{"formula": "MnRh", "sg": "Pm-3m", "xc": "BEEF-vdW", "N(E) within ~0.4 eV of EF [states/eV per atom]": 0.772, "degree of spin polarisation around EF [%]": 71.69, "maximum local spin moment [μ_B]": 3.439, "experimental value": "MnRh (tetragonal CuAu (L1_0) type, P4/mmm): ordered moment 2.3 μB (for Mn, 77 K, neutron diffraction)"}
{"formula": "Ti2Pd3", "sg": "Cmcm", "xc": "HSE", "N(E) within ~0.4 eV of EF [states/eV per atom]": 0.505}
{"formula": "trinickel phosphide (Ni3P)", "sg": "P1", "case": "oxygen atom occupying a phosphorus lattice site, 1 in 8", "xc": "GGA-PBEsol", "N(E) within ~0.4 eV of EF [states/eV per atom]": 0.744}
{"formula": "TaPt3Se8", "sg": "P-3m1", "case": "neutral missing platinum atom (site 1 of 2), 36-atom cell", "xc": "optB88-vdW", "N(E) within ~0.4 eV of EF [states/eV per atom]": 0.456}
{"formula": "Ba4Ag2Ga", "sg": "R-3m", "case": "platinum atom occupying a silver lattice site, 1 in 8", "xc": "LDA", "N(E) within ~0.4 eV of EF [states/eV per atom]": 0.776}
{"formula": "ZrTi3Ru2", "sg": "P4/mmm", "xc": "MS-B86bl", "N(E) within ~0.4 eV of EF [states/eV per atom]": 0.733}
{"formula": "Pt2NiCuAl2", "sg": "R3m", "xc": "optB86b-vdW", "N(E) within ~0.4 eV of EF [states/eV per atom]": 0.552}
{"formula": "Ti2Mn4Al3", "sg": "P-3m1", "xc": "r²SCAN", "remark": "doubtful", "N(E) within ~0.4 eV of EF [states/eV per atom]": 0.460, "degree of spin polarisation around EF [%]": -60.37, "maximum local spin moment [μ_B]": 2.304}
{"formula": "MoTaS4", "sg": "P-6m2", "case": "phosphorus atom occupying a sulfur lattice site (next to 3 Mo), 1 in 16", "xc": "vdW-DF-cx", "N(E) within ~0.4 eV of EF [states/eV per atom]": 0.471}
{"formula": "Ti2TaAl9", "sg": "Fmmm", "xc": "r²SCAN", "N(E) within ~0.4 eV of EF [states/eV per atom]": 0.330}
{"formula": "platinum sesquisulfide (Pt2S3)", "sg": "R-3m", "case": "rhodium atom occupying a platinum lattice site (3-fold site), 1 in 12", "xc": "r2SCAN+rVV10", "N(E) within ~0.4 eV of EF [states/eV per atom]": 0.232}
{"formula": "CeAg2In", "sg": "Fm-3m", "xc": "r²SCAN", "N(E) within ~0.4 eV of EF [states/eV per atom]": 0.681, "degree of spin polarisation around EF [%]": 40.36, "maximum local spin moment [μ_B]": 0.947, "experimental value": "ordered moment 0.97 μB (L2_1 (Heusler), for Ce, neutron diffraction)"}
{"formula": "Fe2CoSn3", "sg": "Cmmm", "case": "Ga substituting for Co, 1 in 6", "xc": "r²SCAN", "N(E) within ~0.4 eV of EF [states/eV per atom]": 0.611, "degree of spin polarisation around EF [%]": -30.44, "net spin magnetization integrated over the cell [μ_B]": 37.49, "maximum local spin moment [μ_B]": 2.725}
{"formula": "Sc3PTe", "sg": "P-1", "case": "neutral Sc vacancy (site 3 of 3), 30-atom cell", "xc": "r²SCAN", "N(E) within ~0.4 eV of EF [states/eV per atom]": 0.763}
{"formula": "AuAl", "sg": "P63/mcm", "xc": "r²SCAN", "N(E) within ~0.4 eV of EF [states/eV per atom]": 0.193}
{"formula": "Nb2Pd", "sg": "Fmmm", "case": "titanium atom occupying a niobium lattice site, 1 in 18", "xc": "HISS", "N(E) within ~0.4 eV of EF [states/eV per atom]": 0.605}
{"formula": "TiTaNi2Si2", "sg": "Amm2", "case": "neutral missing silicon atom (10-fold site), 24-atom cell", "xc": "HSE", "N(E) within ~0.4 eV of EF [states/eV per atom]": 0.446}
{"formula": "HfPd3Te7Se", "sg": "P3m1", "case": "Br substituting for Te (site 2 of 7), 1 in 21", "xc": "HISS", "N(E) within ~0.4 eV of EF [states/eV per atom]": 0.293}
{"formula": "Ca3LaTi4O12", "sg": "Pm", "case": "S substituting for O (site 4 of 8), 1 in 24", "xc": "HISS", "N(E) within ~0.4 eV of EF [states/eV per atom]": 0.141}
{"formula": "La4Po3Te", "sg": "Pm-3m", "xc": "GGA-PBEsol", "N(E) within ~0.4 eV of EF [states/eV per atom]": 0.720, "frequency of the highest optical mode at Γ in the computed cell [1/cm]": 139.3, "mixing energy relative to LaPo and LaTe in the Fm-3m structure [meV/atom]": 5.929}
{"formula": "YSc2Hf3C3N3", "sg": "Cm", "xc": "GGA-PBEsol", "N(E) within ~0.4 eV of EF [states/eV per atom]": 0.136, "mixing energy relative to YSc2Hf3N6 and YSc2Hf3C6 in the C2/m structure [meV/atom]": -90.91}
{"formula": "TaCr2", "sg": "Fd-3m", "xc": "r²SCAN", "N(E) within ~0.4 eV of EF [states/eV per atom]": 0.952}
{"formula": "SrY2Al9", "sg": "R-3m", "case": "neutral missing strontium atom, 48-atom cell", "xc": "r2SCAN+SOC", "N(E) within ~0.4 eV of EF [states/eV per atom]": 0.412}
{"formula": "Ti3TaAl8", "sg": "Amm2", "case": "Nb substituting for Ti (site 1 of 3), 1 in 9", "xc": "HSE", "N(E) within ~0.4 eV of EF [states/eV per atom]": 0.279}